Simulation summary

Compound & Symmetry & Functional & Remark & Enthalpy of mixing ΔH$_{mix}$ from the Immm end members Bi$_3$Sb$_2$Se and Bi$_3$Sb$_2$S [meV/atom] \\
\hline
Bi6Sb4SeS & C2/m & optB88-vdW & doubtful: it includes the strain energy of another functional's geometry & 0.652 \\